Calculated properties

NbCr (Pm-3m), (110) surface, 10.8 Å film by MACE-MPA-0 (machine-learned potential) -> specific surface energy 2.13 J/m²
Ca₃InN₃(001) surface (Cmcm), 5.0 Å thick by DFT-PBEsol -> conduction band minimum below the vacuum level 3.02 eV
SrLaAuGe(110) surface (F4̄3m), 5.3 Å thick by DFT-r2SCAN -> computed VBM–CBM gap 0.43 eV
LaIrNi2 (R3m), (11-20) surface, 4.2 Å film by DFT (LDA) (remark: doubtful: it includes the strain energy of another functional's geometry) -> specific surface energy 1.92 J/m²
WPt₅Cu₄(110) surface (P4/mmm), 5.9 Å thick by DFT-HSE06 -> computed VBM–CBM gap 0.00 eV
LaNi2GeSb (P4/nmm), (110) surface, 8.6 Å film by DFT-PBEsol -> electronic DOS in a window of about ±0.2 eV centered on the Fermi energy 0.694 states/eV per atom
ScZr₂P(010) surface (Cmcm), 10.4 Å thick by PET-MAD-S 1.6 (machine-learned potential) -> specific surface energy 1.56 J/m²
RuIn₃(100) surface (P4₂/mnm), 10.5 Å thick by PET-OMat-S (machine-learned potential) -> specific surface energy 1.30 J/m²
InAlAsSb(110) surface (Pmn2₁), 3.7 Å thick by DFT-r2SCAN -> specific surface energy 0.45 J/m²
MoCu (P4/mmm), W substituting for Mo, 1 in 16 by mBEEF -> electronic DOS in a window of about ±0.4 eV centered on the Fermi energy 0.671 states/eV per atom
Sc2Se3 (Fddd), (010) surface, 8.0 Å film by HISS -> conduction band minimum below the vacuum level 3.93 eV
MgCN₂ (magnesium cyanamide) (R3̄m), Na(Mg) defect, 1 of 16 replaced by DFT-r2SCAN -> lattice parameter a 3.274 Å, unit-cell edge length c 14.19 Å, doped-site bond distance d_avg, averaged over the 6 nearest neighbours 2.395 Å, relative change in volume per atom 1.118 %